B3LYP-D4/C-PCM predicts that the third transition state in the aqueous cleavage of the Si-O bond of Si(OH)F2-OH by F⁻ (3 further explicit waters, etchant at 1 mol/L, associative path; at this point: 2 H transfers) has a Si-O distance (bond to the leaving group) of 1.833 Å and a magnitude of the imaginary frequency of 1254 cm-1.

B3LYP-D4/C-PCM gives the second intermediate in the aqueous cleavage of the Si-O bond of Si(OH)3-OAl(OH)3⁻ (a cluster model of a silicate of Al) by HF with H3O⁺ (3 further explicit waters, etchant at 1 mol/L, its parts already together, associative path; at this point: adduct) a Si-O distance (bond to the leaving group) of 1.608 Å, a Si-F distance (new bond) of 1.720 Å and an angle between the new bond and the bond to the leaving group of 97 degrees.

B3LYP-D4/C-PCM predicts that the first intermediate in the aqueous cleavage of the Si-O bond of SiF3-OB(OH)3⁻ (a cluster model of borosilicate glass) by F⁻ (3 further explicit waters, etchant at 1 mol/L, associative path; at this point: adduct) (remark: continuum solvation is poor at so high a charge) has a Si-O distance (bond to the leaving group) of 1.618 Å.

B3LYP-D4/C-PCM predicts that the second transition state of Si-O bond rupture in the wet etching of SiO2 by aqueous H2F3⁻ (cluster model Si(OH)2F-OSiH3) (3 further explicit waters, etchant at 1 mol/L, associative path; at this point: Si-O breaks and 2 H transfers) has a Si-O distance (bond to the leaving group) of 2.214 Å and a magnitude of the imaginary frequency of 152 cm-1.

B3LYP-D4/C-PCM gives the second transition state in the aqueous cleavage of the Si-O bond of SiF3-OB(OH)2 (a cluster model of borosilicate glass) by acid hydrolysis with H3O⁺ (3 further explicit waters, etchant at 1 mol/L, associative path; at this point: Si-O forms) a Si-O distance (bond to the leaving group) of 1.640 Å, a magnitude of the imaginary frequency of 71 cm-1, a Si-O distance (forming bond) of 3.091 Å and an angle between the forming bond and the bond to the leaving group of 178 degrees.

ωB97X-D3(BJ) gives the gas-phase protolysis SiCl(CH3)3 + HCOOH → Si(CH3)3(OCHO) + HCl a Si-O distance (new bond in the first product) of 1.72 Å, a Si-O Mayer bond order (new bond in the first product) of 0.98, a Hirshfeld charge on the Si in the first product of 0.45 e, a H-Cl distance (new bond in the second product) of 1.28 Å and a H-Cl Mayer bond order (new bond in the second product) of 0.99.

B3LYP-D4/C-PCM predicts that the first transition state in the aqueous cleavage of the Si-O bond of Si(NHSiH3)(OSiH3)(OH)-OSiH3 (a cluster model of silicon oxynitride) by HF2⁻ (3 further explicit waters, etchant at 1 mol/L, associative path; at this point: Si-F forms) has a Si-O distance (bond to the leaving group) of 1.671 Å, a magnitude of the imaginary frequency of 111 cm-1, a Si-F distance (forming bond) of 2.286 Å and an angle between the forming bond and the bond to the leaving group of 179 degrees.

B3LYP-D4/C-PCM gives the intermediate in the aqueous cleavage of the Si-O bond of Si(CH3)3-OSiH3 (a cluster model of a low-k organosilicate) by OH⁻ (3 further explicit waters, etchant at 1 mol/L, associative path; at this point: adduct) a Si-O distance (bond to the leaving group) of 1.997 Å.

ωB97X-D3(BJ) gives the transition state of the gas-phase reaction CH3C(O)OH + SiH(OSiH3)3 → H2 + Si(OSiH3)3(OC(O)(CH3)) (singlet path; second reactant: a molecular model of a hydride; surface modeled: silica) a Si-O distance (forming bond) of 1.82 Å and a Si-O Mayer bond order (forming bond) of 0.72.

B3LYP-D4/C-PCM predicts that the intermediate in the aqueous cleavage of the Si-O bond of Si(OH)3-OH by H3PO4 with H3O⁺ (3 further explicit waters, etchant at 1 mol/L, its parts already together, associative path; at this point: adduct) has a Si-O distance (bond to the leaving group) of 1.939 Å.

B3LYP-D4/C-PCM gives the second transition state in the aqueous cleavage of the Si-O bond of Si(OH)3-OTi(OH)3 (a cluster model of a silicate of Ti) by acid hydrolysis with H3O⁺ (3 further explicit waters, etchant at 1 mol/L, associative path; at this point: H transfer) a Si-O distance (bond to the leaving group) of 1.774 Å and a magnitude of the imaginary frequency of 307 cm-1.

B3LYP-D4/C-PCM predicts that the second transition state in the aqueous cleavage of the Si-O bond of Si(OSiH3)2(CH3)-OSiH3 (a cluster model of a low-k organosilicate) by water (3 further explicit waters, in pure water, associative path; at this point: H transfer) has a Si-O distance (bond to the leaving group) of 1.801 Å and a magnitude of the imaginary frequency of 505 cm-1.

B3LYP-D4/C-PCM gives the second transition state in the aqueous cleavage of the Si-O bond of Si(CH3)(OH)2-OSiH3 (a cluster model of a low-k organosilicate) by HF2⁻ (3 further explicit waters, etchant at 1 mol/L, associative path; at this point: Si-O breaks and H transfer) a Si-O distance (bond to the leaving group) of 1.952 Å and a magnitude of the imaginary frequency of 168 cm-1.

B3LYP-D4/C-PCM gives the first transition state in the aqueous cleavage of the Si-O bond of Si(OH)3-OSiH3 (a cluster model of SiO2) by OH⁻ (no further explicit waters, etchant at 1 mol/L, associative path; at this point: Si-O forms) a Si-O distance (bond to the leaving group) of 1.658 Å, a magnitude of the imaginary frequency of 181 cm-1, a Si-O distance (forming bond) of 2.414 Å and an angle between the forming bond and the bond to the leaving group of 174 degrees.

B3LYP-D4/C-PCM gives the first transition state in the aqueous cleavage of the Si-O bond of Si(OH)-O at a corner of the prism Si6O9, on the edge between its two triangles, whose other corners bear H (a cluster model of SiO2) by acid hydrolysis with H3O⁺ (3 further explicit waters, etchant at 1 mol/L, associative path; at this point: Si-O forms) a Si-O distance (bond to the leaving group) of 1.641 Å, a magnitude of the imaginary frequency of 104 cm-1, a Si-O distance (forming bond) of 2.401 Å and an angle between the forming bond and the bond to the leaving group of 81 degrees.

ωB97X-D3(BJ) gives the gas-phase reaction Si(CH3)3(OCH3) + Si(OH)(CH3)(OSiH3)2 → Si(CH3)(OSiH3)2(OSi(CH3)3) + CH3OH (second reactant: a molecular model of a silanol beside a methyl; surface modeled: a low-k organosilicate) a Si-O distance (new bond in the first product) of 1.66 Å, a Si-O Mayer bond order (new bond in the first product) of 1.05, a Hirshfeld charge on the Si at the reaction site in the first product of 0.46 e, a H-O distance (new bond in the second product) of 0.96 Å and a H-O Mayer bond order (new bond in the second product) of 0.98.